Relaxed structures from a DFT study of HfCp(NMe2)3 adsorbed on β-Si3N4(0001) with 6.0 F and 6.0 NH per nm²

They can include metastable forms and reference structures, such as a clean host or a free molecule. Learned potentials proposed many of the starting structures, and made any amorphous part.

A slab (C11F9H50HfN63Si45), relaxed in r2SCAN+rVV10 with the first 60 atoms held:
179
Lattice="13.1581 0 0 -6.5791 11.3953 0 0 0 32" pbc="T T F"
H 10.907 0.976 5
H 6.859 1.361 5
H 1.971 1.461 5
H 4.328 4.775 5
H 0.28 5.159 5
H 8.55 5.26 5
H -2.251 8.573 5
H 6.859 8.957 5
H 1.971 9.058 5
H 4.546 1.866 5.36
H -0.657 2.727 5.36
H 9.268 3.005 5.359
H -2.033 5.664 5.36
H 5.922 6.525 5.36
H 2.689 6.803 5.359
H 4.546 9.463 5.36
H -0.657 10.323 5.36
H -3.89 10.602 5.359
N 8.772 0 6.197
Si 10.487 0.212 6.197
Si 7.731 1.379 6.197
Si 1.52 2.207 6.197
N -0.203 2.392 6.197
N 4.609 2.426 6.197
N 8.752 2.779 6.197
N 2.193 3.798 6.197
Si 3.908 4.011 6.197
Si 1.152 5.177 6.197
Si 8.099 6.006 6.197
N -1.97 6.225 6.197
N 6.376 6.191 6.197
N 2.173 6.577 6.197
N -4.386 7.597 6.197
Si -2.672 7.809 6.197
Si 7.731 8.975 6.197
Si 1.52 9.804 6.197
N -0.203 9.989 6.197
N 4.609 10.023 6.197
N -4.406 10.375 6.197
N 4.386 0 7.649
N 10.985 1.02 7.649
N 1.97 1.372 7.649
N 6.782 1.406 7.649
Si 5.059 1.591 7.649
Si -1.152 2.42 7.649
Si 9.251 3.586 7.649
N -2.193 3.799 7.649
N 4.406 4.818 7.649
N 0.203 5.205 7.649
N 8.549 5.171 7.649
Si -1.52 5.389 7.649
Si 5.427 6.218 7.649
Si 2.672 7.384 7.649
N 4.386 7.597 7.649
N -2.173 8.617 7.649
N 1.97 8.969 7.649
N 6.782 9.003 7.649
Si 5.059 9.188 7.649
Si -1.152 10.017 7.649
Si -3.908 11.183 7.649
N 8.772 0.001 9.104
Si 10.489 0.203 9.093
Si 7.739 1.386 9.093
Si 1.509 2.211 9.092
N -0.219 2.388 9.104
N 4.621 2.415 9.105
N 8.756 2.795 9.105
N 2.193 3.798 9.103
Si 3.909 4 9.092
Si 1.159 5.184 9.092
Si 8.089 6.01 9.092
N -1.958 6.215 9.106
N 6.361 6.186 9.104
N 2.176 6.592 9.105
N -4.386 7.597 9.104
Si -2.67 7.799 9.092
Si 7.739 8.982 9.092
Si 1.51 9.808 9.091
N -0.218 9.984 9.105
N 4.621 10.013 9.104
N -4.403 10.391 9.104
N 10.952 1.03 10.535
N 1.992 1.396 10.536
N 6.794 1.373 10.538
N 4.37 4.827 10.534
N 0.214 5.171 10.536
N 8.574 5.197 10.535
N -2.211 8.627 10.534
N 1.996 8.996 10.534
N 6.791 8.967 10.535
Si 5.077 1.589 10.572
Si -1.161 2.409 10.571
Si 9.246 3.603 10.572
Si -1.501 5.391 10.575
Si 5.415 6.205 10.569
Si 2.662 7.399 10.572
Si 5.075 9.185 10.569
Si -1.16 10.002 10.573
Si -3.914 11.197 10.571
N 4.387 -0.001 10.677
N -2.192 3.802 10.675
N 4.383 7.596 10.673
N -0.142 2.359 11.946
N 4.616 2.501 11.947
N 8.692 2.746 11.948
N 6.435 6.154 11.942
N 2.103 6.543 11.95
N -0.136 9.942 11.948
N 4.613 10.097 11.943
N -4.474 10.339 11.944
Si 10.468 0.231 11.98
Si 7.73 1.354 11.982
Si 1.544 2.218 11.979
Si 3.887 4.028 11.979
Si 1.147 5.144 11.982
Si 8.121 6.016 11.978
N -1.96 6.307 11.951
Si -2.697 7.831 11.979
Si 7.724 8.946 11.98
Si 1.553 9.819 11.977
N 8.775 0.004 12.13
N 2.196 3.796 12.127
N 8.77 7.595 12.133
H 4.644 1.979 12.815
H -0.6 2.656 12.801
H 9.148 3.019 12.811
H -1.903 5.794 12.824
H 5.969 6.387 12.81
H 2.554 6.816 12.814
H 4.637 9.574 12.809
H -0.6 10.184 12.815
H -4.025 10.615 12.809
F 4.35 4.877 13.248
F 0.181 5.099 13.245
F -2.256 8.698 13.243
F 2.078 9.006 13.246
F 10.93 1.063 13.257
F 6.771 1.327 13.256
F 2.042 1.393 13.252
F 8.607 5.192 13.252
F 6.766 8.922 13.255
H 10.922 3.854 14.134
H 0.218 7.622 14.197
H 2.694 3.238 14.905
H -0.952 2.966 14.983
H -1.227 6.993 14.998
C -1.91 3.472 15.12
C -0.276 7.499 15.171
H 10.505 2.72 15.426
H 2.571 4.938 15.37
H 9.677 5.612 15.419
H 2.393 7.566 15.519
H -0.496 8.508 15.555
C 2.539 3.918 15.753
H 1.279 1.598 15.948
N -1.787 4.538 16.089
N 0.535 6.739 16.098
C 10.085 5.159 16.334
N 1.273 3.656 16.404
H 3.393 3.779 16.436
C 1.767 7.426 16.414
H 9.339 4.432 16.691
C 1.171 2.27 16.811
H 1.587 8.428 16.837
Hf -0.061 5.048 17.06
H -2.991 5.951 17.08
H 2.36 6.859 17.138
H 0.195 2.064 17.26
H 1.945 1.989 17.544
H -1.959 6.736 19.04
C -1.148 6.032 19.156
C 0.226 6.362 19.23
H 0.641 7.356 19.161
H -2.191 4.066 19.252
C -1.269 4.628 19.279
C 0.029 4.091 19.423
C 0.954 5.164 19.394
H 0.277 3.047 19.539
H 2.028 5.075 19.475

A slab (C11F9H50HfN63Si45), relaxed in r2SCAN+rVV10 with the first 60 atoms held:
179
Lattice="13.1581 0 0 -6.5791 11.3953 0 0 0 32" pbc="T T F"
H 10.907 0.976 5
H 6.859 1.361 5
H 1.971 1.461 5
H 4.328 4.775 5
H 0.28 5.159 5
H 8.55 5.26 5
H -2.251 8.573 5
H 6.859 8.957 5
H 1.971 9.058 5
H 4.546 1.866 5.36
H -0.657 2.727 5.36
H 9.268 3.005 5.359
H -2.033 5.664 5.36
H 5.922 6.525 5.36
H 2.689 6.803 5.359
H 4.546 9.463 5.36
H -0.657 10.323 5.36
H -3.89 10.602 5.359
N 8.772 0 6.197
Si 10.487 0.212 6.197
Si 7.731 1.379 6.197
Si 1.52 2.207 6.197
N -0.203 2.392 6.197
N 4.609 2.426 6.197
N 8.752 2.779 6.197
N 2.193 3.798 6.197
Si 3.908 4.011 6.197
Si 1.152 5.177 6.197
Si 8.099 6.006 6.197
N -1.97 6.225 6.197
N 6.376 6.191 6.197
N 2.173 6.577 6.197
N -4.386 7.597 6.197
Si -2.672 7.809 6.197
Si 7.731 8.975 6.197
Si 1.52 9.804 6.197
N -0.203 9.989 6.197
N 4.609 10.023 6.197
N -4.406 10.375 6.197
N 4.386 0 7.649
N 10.985 1.02 7.649
N 1.97 1.372 7.649
N 6.782 1.406 7.649
Si 5.059 1.591 7.649
Si -1.152 2.42 7.649
Si 9.251 3.586 7.649
N -2.193 3.799 7.649
N 4.406 4.818 7.649
N 0.203 5.205 7.649
N 8.549 5.171 7.649
Si -1.52 5.389 7.649
Si 5.427 6.218 7.649
Si 2.672 7.384 7.649
N 4.386 7.597 7.649
N -2.173 8.617 7.649
N 1.97 8.969 7.649
N 6.782 9.003 7.649
Si 5.059 9.188 7.649
Si -1.152 10.017 7.649
Si -3.908 11.183 7.649
N 8.772 0 9.104
Si 10.489 0.202 9.093
Si 7.739 1.385 9.09
Si 1.51 2.209 9.094
N -0.219 2.384 9.105
N 4.621 2.417 9.105
N 8.755 2.793 9.104
N 2.192 3.797 9.103
Si 3.908 4 9.09
Si 1.159 5.183 9.092
Si 8.09 6.01 9.093
N -1.959 6.214 9.104
N 6.361 6.186 9.104
N 2.175 6.592 9.104
N -4.386 7.597 9.104
Si -2.67 7.8 9.093
Si 7.739 8.983 9.094
Si 1.51 9.807 9.092
N -0.219 9.985 9.106
N 4.622 10.013 9.105
N -4.403 10.392 9.106
N 10.948 1.027 10.538
N 1.996 1.398 10.539
N 6.792 1.369 10.533
N 4.364 4.833 10.527
N 0.212 5.168 10.535
N 8.575 5.196 10.536
N -2.212 8.626 10.537
N 2.001 8.996 10.534
N 6.793 8.97 10.538
Si 5.076 1.593 10.574
Si -1.162 2.404 10.572
Si 9.245 3.601 10.57
Si -1.504 5.385 10.569
Si 5.417 6.205 10.57
Si 2.665 7.399 10.57
Si 5.077 9.186 10.572
Si -1.163 10.003 10.575
Si -3.913 11.197 10.575
N 4.386 0.004 10.679
N -2.193 3.796 10.672
N 4.386 7.597 10.675
N -0.141 2.348 11.948
N 4.624 2.52 11.947
N 8.686 2.743 11.944
N 6.437 6.144 11.945
N -1.97 6.293 11.943
N 2.101 6.545 11.944
N -0.142 9.939 11.948
N 4.613 10.096 11.947
Si 10.464 0.228 11.982
Si 7.729 1.348 11.972
Si 1.546 2.216 11.984
Si 3.878 4.042 11.973
Si 1.143 5.149 11.981
Si 8.124 6.013 11.982
Si -2.696 7.822 11.98
Si 7.728 8.946 11.984
Si 1.544 9.81 11.978
N -4.466 10.338 11.95
N 2.19 3.798 12.133
N 8.77 7.593 12.132
N 2.191 11.392 12.133
H 4.675 2.014 12.823
H -0.608 2.59 12.814
H 9.113 3.032 12.816
H -1.935 5.776 12.812
H 5.971 6.376 12.813
H 2.553 6.818 12.808
H 4.645 9.574 12.814
H -0.62 10.083 12.831
H -3.995 10.593 12.811
F 6.766 1.33 13.242
F 4.317 4.929 13.225
F 10.921 1.068 13.258
F 2.05 1.399 13.259
F 0.186 5.123 13.255
F 8.622 5.193 13.257
F -2.234 8.654 13.254
F 6.766 8.921 13.255
F 2.045 8.998 13.257
H 4.768 0.254 14.217
H 6.301 3.646 14.295
H 3.835 2.884 14.811
H 0.485 10.357 14.833
H 8.393 0.819 14.996
C -1.603 11.107 15.127
C 6.424 3.681 15.387
C -0.4 10.432 15.446
H 7.468 3.465 15.616
H 9.636 1.835 15.73
H 6.213 4.714 15.703
C 8.981 0.966 15.903
C 4.157 3.036 15.854
H 9.641 0.091 16.021
N 5.557 2.74 16.068
H 3.927 4.081 16.107
C -2.482 10.976 16.225
H -3.477 11.389 16.293
H 3.522 2.403 16.481
C -0.543 9.876 16.741
Hf 6.099 1.023 17.015
N 8.132 1.174 17.057
C -1.824 10.219 17.223
H 0.208 9.305 17.267
H 9.565 2.331 18.09
C 8.937 1.44 18.234
H -2.232 9.959 18.188
H 9.615 0.602 18.458
H 4.887 3.349 18.688
N 5.617 1.403 18.957
H 8.302 1.611 19.103
C 5.008 2.609 19.479
H -0.286 10.917 19.621
H 4.02 2.408 19.922
C 5.795 0.418 20.002
H 5.629 3.057 20.27
H 4.838 0.107 20.449
H 6.419 0.813 20.818
